Task: estimate the rev-vdW-DF2//r2SCAN+rVV10 result for the reaction O-SiMe2(NMe2)* + H2O → O-SiMe2(OH)* + HNMe2 (co-reactant's ligand exchange; following O-H* + SiMe2(NMe2)2 → O-SiMe2(NMe2)* + HNMe2; the grafted Si is bonded to one O of the surface) on amorphous InGaZnO4 with 6.9 OH per nm² (1.16 nm² cell) (remark: not checked against measurements; one patch of a glass that a learned potential made; the by-product is still bonded).
Answer: reaction energy from isolated reactants to adsorbed products (before desorption) 0.19 eV